Calculated properties

compound, space group, functional, result, experiment
Cu7FeSn4Se4S8, P1, r²SCAN, density 5.02 g/cm³; energy above competing phases 65 meV/atom; cohesive energy 3.65 eV/atom, -
In2Se2S, R3m, r²SCAN, density 5.11 g/cm³; energy above competing phases 4 meV/atom; cohesive energy 3.27 eV/atom, -
defect chalcopyrite zinc gallium selenide, I-4, r²SCAN, density 5.10 g/cm³; energy above competing phases -27 meV/atom; cohesive energy 3.23 eV/atom, "density 5.21 g/cm³ (defect chalcopyrite, structure type marked uncertain)"
vulcanite copper(II) telluride, Pmmn, r2SCAN+rVV10, density 6.99 g/cm³; energy above competing phases -1 meV/atom; cohesive energy 3.39 eV/atom; states at Fermi level 0.35 per eV per atom, "density 7.09 g/cm³ (orthorhombic, 298 K), cohesive energy 578 kJ/mol (heats of formation)"
Mg2Ni3P, R-3m, r²SCAN, density 5.63 g/cm³; energy above competing phases -42 meV/atom; cohesive energy 3.94 eV/atom; states at Fermi level 0.52 per eV per atom, -
Ca2VO4, I4/mmm, r2SCAN+U, density 3.84 g/cm³; energy above competing phases 25 meV/atom, -
ZnMoTeO6, P21212, r2SCAN+D4, density 5.38 g/cm³; energy above competing phases 7 meV/atom, "density 5.412 g/cm³ (orthorhombic, from X-ray cell)"
Pd5AuBi2, Pmma, r²SCAN, density 13.33 g/cm³; energy above competing phases 22 meV/atom; cohesive energy 3.75 eV/atom; states at Fermi level 0.37 per eV per atom, -
HfBe5, P6/mmm, r²SCAN, density 6.11 g/cm³; energy above competing phases -20 meV/atom; cohesive energy 4.49 eV/atom; states at Fermi level 0.25 per eV per atom, density 6.006 g/cm³ (X-ray density)
Ti3Co4Zn, R-3m, r²SCAN, density 7.28 g/cm³; energy above competing phases -14 meV/atom; cohesive energy 4.67 eV/atom; states at Fermi level 0.33 per eV per atom, -
chalcopyrite silver aluminium sulfide, -, r2SCAN+rVV10, density 3.94 g/cm³; energy above competing phases -61 meV/atom; cohesive energy 4.17 eV/atom, density 3.94 g/cm³ (chalcopyrite)
chalcopyrite LiGaTe2, I-42d, r²SCAN, density 4.57 g/cm³; energy above competing phases -30 meV/atom; cohesive energy 2.98 eV/atom, -
CaYIn, P6_3/mmc, r²SCAN, density 4.63 g/cm³; cohesive energy 3.38 eV/atom; states at Fermi level 0.149 per eV per atom, -
In3Se4, R-3m, r2SCAN+rVV10, density 6.22 g/cm³; energy above competing phases 11 meV/atom; cohesive energy 3.34 eV/atom; states at Fermi level 0.14 per eV per atom, -
ReCo5Al4, P4/mmm, r²SCAN, density 8.40 g/cm³; energy above competing phases 41 meV/atom; cohesive energy 4.94 eV/atom; states at Fermi level 0.38 per eV per atom, -
Ba2ZnS3, Pnma, r²SCAN, density 4.49 g/cm³; energy above competing phases -15 meV/atom; cohesive energy 4.35 eV/atom, "density 4.5 g/cm³ (orthorhombic, experimental)"
Y4GeTe3, Cmmm, r2SCAN+rVV10, density 5.97 g/cm³; energy above competing phases 4 meV/atom; cohesive energy 5.16 eV/atom; states at Fermi level 0.37 per eV per atom, -
O3-NaTiO2, -, r²SCAN, density 4.02 g/cm³; energy above competing phases -4 meV/atom; cohesive energy 5.56 eV/atom; states at Fermi level 0.29 per eV per atom, -
Li5Ba2Cd12, R-3m, r2SCAN+rVV10, density 6.39 g/cm³; energy above competing phases 20 meV/atom; cohesive energy 1.76 eV/atom; states at Fermi level 0.53 per eV per atom, -
Ge2SiAs3, C2/m, r2SCAN+rVV10, density 4.74 g/cm³; energy above competing phases 3 meV/atom; cohesive energy 3.76 eV/atom, -
Ni3Si (trinickel silicide), I-4, r²SCAN, density 7.79 g/cm³; energy above competing phases 80 meV/atom; cohesive energy 5.01 eV/atom; states at Fermi level 0.62 per eV per atom, Ni3Si (Pm-3m): density 7.91 g/cm³ (X-ray)
ZnRuO4, Cmmm, r²SCAN, density 6.04 g/cm³; energy above competing phases 78 meV/atom; cohesive energy 4.28 eV/atom; states at Fermi level 0.14 per eV per atom, -
Co3RuO8, Immm, r²SCAN, density 6.25 g/cm³; energy above competing phases -11 meV/atom; cohesive energy 4.76 eV/atom; states at Fermi level 0.25 per eV per atom, -
CuAsSe, Pnma, r2SCAN+rVV10, density 5.70 g/cm³; energy above competing phases -29 meV/atom; cohesive energy 3.46 eV/atom; states at Fermi level 0.09 per eV per atom, "CuAsSe (Pbcn): density 5.5 g/cm³ (single crystal, measured density)"